Computed values

anatase TiO2 with 4 La for Ti and 2 O vacancies in 8 formula units, lowest arrangement found, stress-free, space group P21/c, the ideal anatase cell's axes a ≤ b, single domain at 0 K and fixed strain | r²SCAN+rVV10 with PBEsol's Born charges and ε∞ (remark: this method missed its lab check; the anatase cell is probably only metastable; the anatase cell is partly reconstructed) | average total (electronic + ionic) dielectric constant: 13.5 | static εr (E ∥ a): 12.6 | static permittivity εb: 15.2 | static relative permittivity along the c axis: 12.8
tetragonal (P42/nmc) Hf₀.₅Zr₀.₅O₂:Al,F with Al at a cation-site fraction of 12.5% and F at an anion-site fraction of 6.25%, unstressed, disorder represented by a single Hf₁₄Zr₁₄Al₄O₆₀F₄ quasirandom cell | r²SCAN (remark: the same calculation in r2SCAN+rVV10 missed its lab check; the tetragonal cell is distorted, and is tetragonal only on average) | one third of the trace of the static dielectric tensor at fixed strain: 33.1 | lowest principal static dielectric constant at constant strain: 18.1 | middle principal static relative permittivity at fixed strain: 32.1 | largest principal static dielectric constant at fixed strain: 49.2
Sm-substituted m-phase HfO₂ (P21/c) with a Sm cation fraction of 12.5% and a compensating O-vacancy fraction of 3.12%, unstressed, disorder represented by a single Hf₂₈Sm₄O₆₂ quasirandom cell | r²SCAN | one third of the trace of the static dielectric tensor at fixed strain: 18.0 | lowest principal static dielectric constant at constant strain: 15.5 | middle principal static relative permittivity at fixed strain: 18.5 | largest principal static dielectric constant at fixed strain: 20.0
tetragonal P42/nmc phase of ZrO₂ with Sn on 6.25% of the cation sublattice and charge-uncompensated vacancies on 1.56% of the O sublattice, unstressed, disorder represented by a single Zr₃₀Sn₂O₆₃ quasirandom cell | r²SCAN (remark: the same calculation in r2SCAN+rVV10 missed its lab check) | one third of the trace of the static dielectric tensor at fixed strain: 53.9 | lowest principal static dielectric constant at constant strain: 18.8 | middle principal static relative permittivity at fixed strain: 66.5 | largest principal static dielectric constant at fixed strain: 76.4
Y-substituted m-phase ZrO₂ (P21/c) with an Y cation fraction of 12.5% and a compensating O-vacancy fraction of 3.12%, on a (111) polar-phase template at +2% epitaxial strain, in its own energetically favored orientation, one Zr₂₈Y₄O₆₂ quasirandom configuration | PBEsol (remark: not checked against measurements) | one third of the trace of the static dielectric tensor at fixed strain: 21.4 | strain-clamped static relative permittivity normal to the film, long axis at about 55° and twofold axis at about 55° to the normal, which lies in the obtuse angle: 21.6 | direction-averaged optical permittivity: 5.25 | lowest principal static dielectric constant at constant strain: 18.5 | middle principal static relative permittivity at fixed strain: 22.1 | largest principal static dielectric constant at fixed strain: 23.6
P21/c monoclinic Hf₀.₅Zr₀.₅O₂ with cation-site Ga (6.25%) and anion-site F (3.12%), unstressed, disorder represented by a single Hf₁₅Zr₁₅Ga₂O₆₂F₂ quasirandom cell | PBEsol | one third of the trace of the static dielectric tensor at fixed strain: 19.0 | lowest principal static dielectric constant at constant strain: 15.8 | middle principal static relative permittivity at fixed strain: 20.1 | largest principal static dielectric constant at fixed strain: 21.1
anatase TiO2 with 1 C for Ti in 8 formula units, stress-free, space group P1, the ideal anatase cell's axes a ≤ b, single domain at 0 K and fixed strain | PBEsol (remark: the same calculation in r2SCAN+rVV10 missed its lab check; the cell is polar, so this may be a frozen ferroelectric's response) | average total (electronic + ionic) dielectric constant: 34.7 | static εr (E ∥ a): 36.7 | static permittivity εb: 44.4 | static relative permittivity along the c axis: 22.9
tetragonal P42/nmc HfO₂ with Si substituting 18.8% of the cations, unstressed, disorder represented by a single Hf₂₆Si₆O₆₄ quasirandom cell | r²SCAN+rVV10 (remark: this method missed its lab check; the tetragonal cell is distorted, and is tetragonal only on average) | one third of the trace of the static dielectric tensor at fixed strain: 23.4 | lowest principal static dielectric constant at constant strain: 18.4 | middle principal static relative permittivity at fixed strain: 21.0 | largest principal static dielectric constant at fixed strain: 30.7
perovskite SrTiO3, (111) film clamped to the lattice of SrIrO3, space group Cc, pseudocubic axes a ≤ b ≤ c, single domain at 0 K and fixed strain | LDA (remark: the same calculation in r2SCAN+rVV10 missed its lab check; a very soft mode makes the permittivity uncertain normal to the film; functionals disagree over twofold along one direction; functionals disagree on how polar it is; the cell is polar, so this may be a frozen ferroelectric's response; omits the quantum motion that keeps real SrTiO3 non-polar) | average total (electronic + ionic) dielectric constant: 830 | static relative permittivity along the film normal: 1110 | static εr (E ∥ a): 1220 | static permittivity εb: 640 | static relative permittivity along the c axis: 640
polar Pca2₁ ZrO₂ containing Gd on 6.25% of cation sites together with compensating O-site vacancies on 1.56% of O sites, (001) film, -1% biaxial strain, one Zr₃₀Gd₂O₆₃ SQS | LDA (remark: not checked against measurements) | one third of the trace of the static dielectric tensor at fixed strain: 39.2 | out-of-plane static dielectric constant at fixed strain: 67.2 | direction-averaged optical permittivity: 5.41 | long-axis (a) static dielectric constant, strain-clamped: 21.1 | εb at fixed strain (static): 29.2 | static dielectric tensor component ε33 at fixed strain, with 3 along the polar axis c: 67.2
perovskite SrTiO₃ with 1 Sr replaced by Ba in a supercell of 4 formula units, stress-free, space group Pm, pseudocubic axes a ≤ b ≤ c, single domain at 0 K and fixed strain | PBEsol (remark: the same calculation in r2SCAN+rVV10 missed its lab check; a lower form of the perovskite cell exists; functionals disagree over twofold along one direction; the cell is polar, so this may be a frozen ferroelectric's response; omits the quantum motion that keeps real SrTiO3 non-polar) | average total (electronic + ionic) dielectric constant: 224 | static εr (E ∥ a): 383 | static permittivity εb: 144 | static relative permittivity along the c axis: 144
Mg-substituted m-phase HfO₂ (P21/c) with a Mg cation fraction of 3.12% and a compensating O-vacancy fraction of 1.56%, on a (111) polar-phase template at 0% epitaxial strain, in its own energetically favored orientation, one Hf₃₁MgO₆₃ quasirandom configuration | PBEsol (remark: not checked against measurements; the monoclinic phase is strongly distorted) | one third of the trace of the static dielectric tensor at fixed strain: 25.2 | static permittivity normal to the film at fixed strain, with its long axis at about 55° to the film's normal, its twofold axis at about 55° to the film's normal and the normal within its acute angle: 20.8 | direction-averaged optical permittivity: 4.87 | lowest principal static dielectric constant at constant strain: 16.0 | middle principal static relative permittivity at fixed strain: 22.6 | largest principal static dielectric constant at fixed strain: 37.1